Q: What does LAK on r²SCAN geometries give for an O atom (bonded to 1 In and 3 Zn; 3.55 Å from the defect) at an O vacancy (charge 0; the missing O was bonded to 1 In and 3 Zn; nearest metals In at 1.9 Å, Zn at 2.0 Å, Zn at 2.5 Å, Zn at 2.6 Å and Zn at 3.3 Å) in amorphous indium zinc oxide with an atomic In:Zn ratio of 1:2 (remark: such values missed their lab check; a learned potential made the glass; the structure isn't a minimum in HSE06; includes a lasting rearrangement of the glass)?
A: The C_Q(¹⁷O) is -1.63 MHz.

Q: What does r²SCAN with semicore states give for an O atom (bonded to 4 Zn at 1.85 to 2.02 Å) in amorphous gallium zinc oxide with an atomic Ga:Zn ratio of 1:2 (pristine, quenched model 1) (remark: such values missed their lab check; a learned potential made the glass)?
A: The C_Q(¹⁷O) is 2.12 MHz.

Q: What does HSE06 on r²SCAN geometries give for an O atom (bonded to 1 In, 1 Ga and 1 Zn; to 2 In, 1 Ga and 1 Zn without the defect; 2.87 Å from the defect) at an O vacancy holding two H (charge +2; as one H on metal and a hydroxyl; the missing O was bonded to 1 In, 1 Ga and 1 Zn; nearest metals In at 2.0 Å, Ga at 2.0 Å, Zn at 2.5 Å, Zn at 2.9 Å and Ga at 2.9 Å) in a-InGaZnO4 (cooling rate 3 K/ps) (remark: such values missed their lab check; a learned potential made the glass; the sign means little, as η is near 1)?
A: The C_Q(¹⁷O) is 3.09 MHz.

Q: What does HSE06 on r²SCAN geometries give for an O atom (bonded to 2 In and 2 Zn; 3.71 Å from the defect) at an O vacancy holding two H (charge +2; as one H on metal and a hydroxyl; the missing O was bonded to 1 In and 3 Zn; nearest metals Zn at 2.0 Å, Zn at 2.0 Å, In at 2.1 Å, Zn at 2.4 Å and Zn at 3.6 Å) in amorphous mixed oxide of indium, gallium and zinc in the atomic proportions 1:1:2 (remark: such values missed their lab check; a learned potential made the glass)?
A: The C_Q(¹⁷O) is -3.35 MHz.